Computed values

MACE-MPA-0 (machine-learned potential) gives PbRu2NbO6 (space group P4/mmm) a ΔH_f of -0.96 eV/atom.

DFT-PBEsol gives SnGe3O8 (space group Cmmm) (remark: doubtful) a static relative permittivity of 14.5.

PET-OMat-S (machine-learned potential) gives Hf2GeSn (space group P3m1) a ΔH_f of 0.37 eV/atom.

SevenNet-l3i5 (machine-learned potential) gives Ag2AlGaSe4 (space group Ama2) an average volume per atom of 25.9 Å³/atom.